Simulation summary

Within DD-RSH-CAM, interstitial zinc in B20 ruthenium monosilicide is found to have a nearest-neighbor Zn-Si distance (charge state +2) of 2.15 Å, a nearest-neighbor Zn-Si distance (charge state +1) of 2.15 Å and a nearest-neighbor Zn-Si distance (charge state 0) of 2.16 Å.